Calculated properties

layered hexagonal (held flat) GaN with Nd on 16.7% of the cation sites, stress-free, one quasi-random Ga40Nd8N48 cell by HSE06 on r²SCAN+rVV10 geometries (remark: not checked against measurements) → E − E_wz 393.2 meV per formula unit
rock-salt AlN co-doped with 16.7 at.% Zn and 16.7 at.% Zr (cation basis), zero external stress, random alloy modelled by one Al32Zn8Zr8N48 SQS by r²SCAN+rVV10 (remark: this method missed its lab check) → E − E_wz 265.2 meV per formula unit
layered hexagonal phase of GaN containing strontium at 12.5% and titanium at 12.5% of the cation sites, constrained to stay flat, zero external stress, random alloy modelled by one Ga36Sr6Ti6N48 SQS by r²SCAN+rVV10 (remark: not checked against measurements) → E − E_wz 352.1 meV per formula unit
Zn+Hf co-substituted GaN in the zinc blende structure (cation site fractions: Zn 4.17%, Hf 4.17%), zero external stress, random alloy modelled by one Ga44Zn2Hf2N48 SQS by DFT (LDA) (remark: not checked against measurements) → E − E_wz 21.3 meV per formula unit